First-principles data

When Ga2B4As3N3 (space group P3m1) is calculated with GGA-PBEsol (remark: without LO-TO splitting), the highest zone-center phonon is 1015 cm⁻¹.

When the Rh-Ni compound Rh2Ni3 (space group Immm) (biaxially strained by -1.5% in the (100) plane, cell otherwise fixed) is calculated with r²SCAN (remark: without LO-TO splitting), the highest zone-center phonon is 264 cm⁻¹.

When V6Ga2C (vanadium gallium carbide) (space group Immm) is calculated with PET-OMat-S (machine-learned potential) (remark: without LO-TO splitting), the highest zone-center phonon is 724 cm⁻¹.

When isoferroplatinum (FePt3) (+3% axial strain along [110] at fixed cross-section) is calculated with MEAM (force field) (remark: not the ground state; without LO-TO splitting), the highest zone-center phonon is 204 cm⁻¹.

We ran HSE on Gd3ScO (gadolinium scandium oxide) (space group Pm-3m) (at a pressure of 3 GPa) (remark: not the ground state; without LO-TO splitting) and found that its highest zone-center phonon is 283 cm⁻¹.

We ran GGA-PBEsol on the Sr-Ca-Ni-Zn compound SrCaNi2Zn (space group Imm2) (remark: without LO-TO splitting) and found that its highest zone-center phonon is 214 cm⁻¹.

We ran PET-MAD-S 1.6 (machine-learned potential) on NbWC (niobium tungsten carbide) (space group P3m1) (remark: without LO-TO splitting) and found that its highest zone-center phonon is 623 cm⁻¹.

We ran r²SCAN on Nb2AlSiGe (space group Imm2) (remark: without LO-TO splitting) and found that its highest zone-center phonon is 439 cm⁻¹.

We ran GGA-PBEsol on HfRhAs (hafnium rhodium arsenide) (space group F-43m) (cell parameters taken from TiRhAs) (remark: without LO-TO splitting) and found that its highest zone-center phonon is 258 cm⁻¹.

When the Ta-Rh compound Ta3Rh (space group Fm-3m) is calculated with vdW-DF-cx (remark: without LO-TO splitting), the highest zone-center phonon is 190 cm⁻¹.

When CaSnAs2O8 (space group C2/m) is calculated with MACE-MPA-0 (machine-learned potential) (remark: without LO-TO splitting), the highest zone-center phonon is 900 cm⁻¹.

When B1 NbC (+5.4% [110]/[001] shear strain) is calculated with GGA-PBEsol (remark: without LO-TO splitting), the highest zone-center phonon is 544 cm⁻¹. Measurements on unstrained NbC (Fm-3m) find a zone-centre TO phonon of 17 THz, or 567 cm⁻¹ (zone-centre optical mode, TO and LO not distinguished).

We ran PET-OMAD-S+D3(BJ) (machine-learned potential) on CaSbAsO6 (space group P312) (remark: without LO-TO splitting) and found that its highest zone-center phonon is 687 cm⁻¹.

We ran GGA-PBEsol on Tl3ClBr2 (space group P-3m1) (remark: without LO-TO splitting) and found that its highest zone-center phonon is 135 cm⁻¹.

When NbSiP (space group P4/nmm) (+1.5% [001]/[110] shear strain) is calculated with PET-OMAD-S (machine-learned potential) (remark: without LO-TO splitting), the highest zone-center phonon is 459 cm⁻¹.

We ran MACE-MPA-0 (machine-learned potential) on InZrTe (indium zirconium telluride) (space group P4/nmm) (remark: doubtful: it relaxed to a cell whose proportions differ from the given one's by over 8%; without LO-TO splitting) and found that its highest zone-center phonon is 194 cm⁻¹.

We ran GGA-PBEsol on GaBiSSe3 (space group P1) (remark: without LO-TO splitting) and found that its highest zone-center phonon is 348 cm⁻¹.

We ran GGA-PBEsol on RbF2 (rubidium fluoride) (space group I4/mmm) (under uniaxial strain of +2% in the [100] direction) (remark: without LO-TO splitting) and found that its highest zone-center phonon is 424 cm⁻¹.

When Al3PAsSb (space group Cm) is calculated with SevenNet-0 (machine-learned potential) (remark: without LO-TO splitting), the highest zone-center phonon is 401 cm⁻¹.

When Sn5SSe2Te2 (space group R3m) is calculated with DFT-LDA (remark: without LO-TO splitting), the highest zone-center phonon is 198 cm⁻¹.

We ran GGA-PBEsol on BaPdCdGa (space group R3m) (-1% uniaxial strain along [0001]) (remark: without LO-TO splitting) and found that its highest zone-center phonon is 172 cm⁻¹.

We ran r²SCAN on LaMnFeGe2 (lanthanum manganese iron germanide) (space group I-4m2) (remark: without LO-TO splitting) and found that its highest zone-center phonon is 233 cm⁻¹.

We ran r²SCAN on ordered Sn0.375Ge0.625 (space group Pmm2) (remark: without LO-TO splitting) and found that its highest zone-center phonon is 261 cm⁻¹.

When the Sr-Mg-Ag-Sn compound SrMgAgSn2 (space group I-4m2) (under uniaxial strain of +3% in the [001] direction) is calculated with HSE03 (remark: without LO-TO splitting), the highest zone-center phonon is 223 cm⁻¹.